DFT results

r²SCAN+rVV10//rev-vdW-DF2 gives the (111) face of platinum monosilicide (PtSi) [Pnma, orthorhombic] (outer planes as cut: Pt/Pt/Si/Pt at depths of 0.0/0.3/1.1/1.4 Å, axes: 5.7 × 3.6 × 6.0 Å) (remark: not checked against measurements) an E_surf (at mid-range chemical potentials) of 1.67 J/m².